ωB97M-V//r²SCAN+rVV10 run on OH-terminated a-Al2O3, 7.2 OH/nm², etch step *Al + *OH + HI(g) → *Al-I + H2O(g) (HI turning OH into H2O), 1.11 nm² surface cell (remark: not checked against measurements; a better way to the gas may need less; a higher saddle may lie on the way; a lower path may exist; one patch of a glass that a learned potential made; other bonds change too; the saddle covers only a later part of the step; the surface is metastable, as it has a lower form) finished: overall energy barrier, desorption included (largest energy rise from any state to any later state) = 0.60 eV
BEEF-vdW on rev-vdW-DF2 geometries run on adsorbate-free Pt(111) surface, ordered monolayer of the alkyne C14H26 (R-C≡CH → RCC* + ½ H2, R = dodecyl), 3.75 molecules per square nanometre, with 1 in the computational cell (remark: this kind of calculation missed its lab check; such changes were mostly too negative) finished: ΔΦ = -2.21 eV